C (Fd-3m), Ag on C's site, charge -1, spin 1, about C3v symmetry, nucleus: C with 4 C at 1.51 to 1.55 Å, 3.98 Å from the atom with the most spin, mean of 3 alike; HSE06; principal ¹³C hyperfine coupling constant of smallest magnitude: 10.8 MHz; A(¹³C) principal value (second largest in magnitude): 11.0 MHz; A(¹³C) principal value (largest in magnitude): 15.1 MHz; core polarisation term of the ¹³C isotropic HFCC: -1.15 MHz